Simulation summary

crystal; symmetry; case; method; result
Zr3S5Se; R3; -; r2SCAN+rVV10; V/N 23.4 Å^3/atom
CaAlF6; #225; uniaxial strain ε = +1.5% along [111]; TPSS; calculated VBM–CBM gap 0.00 eV